Calculated properties

Crystal, Space group, Case, Method, Result
Ba2MgBiSb, No. 36, -, r2SCAN and r2SCAN+rVV10, high-frequency dielectric constant 9.37; ε_ion 6.20; refr. index 3.06; refractive index anisotropy (Δn) 0.106; reflectivity below the band gap 0.258; electronic polarizability αe 34.1 Å³ per formula unit
BaLaAuS3, Cmcm, holes, r2SCAN + SOC, maximum S²σ/τ at room temperature 5.7 ×10¹⁰ W/(m K² s); maximum S²σ/τ at 600 K 17 ×10¹⁰ W/(m K² s); maximum S²σ/τ at 900 K 26 ×10¹⁰ W/(m K² s)
Hf3Ge2, No. 127, at 600 kelvin, r2SCAN, force from third-order IFCs as % of that from second-order IFCs at classical thermal displacements 18; four-phonon scattering as a percentage of all scattering of heat-carrying phonons 6; tunnelling contribution as a percentage of thermal conductivity 3
LaZrF7, No. 4, -, r2SCAN, "largest longitudinal piezoelectric stress constant 0.24 C m⁻²; maximum longitudinal piezoelectric voltage coefficient 102 mV m/N; maximum thickness-mode electromechanical coupling coefficient k_t² 1.2 %; k²_max (thickness-shear mode) 0.8 %; maximum effective transverse piezoelectric coefficient e31,f 0.11 C m⁻²; max. energy harvesting FoM 0.16 GPa"